Simulation summary

Crystal & Space group & Case & Method & Ionization energy [eV] \\
\hline
KLi₂As & Pmmn & (010) surface, t_film = 9.9 Å & DFT-r2SCAN & 3.03 \\
CaCoF₄ & I4₁/a & (001) surface, t_film = 8.2 Å & DFT-HSE06 & 7.47 \\
K₃H₂F & Immm & (100) surface, t_film = 9.7 Å & DFT-r2SCAN & 3.68 \\
KNCO & R3m & (112̄0) surface, t_film = 8.3 Å & r2SCAN+rVV10 & 5.78 \\
MgCd₂SSe₂ & Cmc2₁ & (100) surface, t_film = 18.9 Å & DFT-HSE06 & 6.76 \\
KLaS2 & R-3m & (11-20) surface, 10.6 Å film & DFT-HSE06 & 4.89 \\
HgGe2S2 & R-3m & (11-20) surface, 5.4 Å film & SCAN+rVV10 & 5.59 \\
Sn₃S₄Se₂ & - & sheet & DFT-PBEsol & 6.16 \\
A-La₂O₃ & - & (101̄1) surface, t_film = 8.9 Å & rSCAN & 2.50 \\
Pb₂HgF₆ & Immm & (110) surface, t_film = 10.0 Å & HISS+SOC & 8.23 \\
LuCuSi & P6₃/mmc & (112̄0) surface, t_film = 4.1 Å & DFT-PBEsol & 4.10 \\
NaAgC₂ & P4/mmm & (110) surface, t_film = 13.1 Å & DFT-r2SCAN & 5.32 \\
In₂AlPSb₂ & I4̄m2 & (100) surface, t_film = 8.8 Å & vdW-DF3-opt2 & 4.87 \\
Po3Bi2 & R-3m & sheet, 2 layers & rev-vdW-DF2 & 4.93 \\
ZnAs₂ & P4₃2₁2 & (001) surface, t_film = 19.3 Å & PBEsol+U & 4.74 \\
Ti2V2GaS8 & Imm2 & (110) surface, 14.5 Å film & DFT-HSE06 & 5.89 \\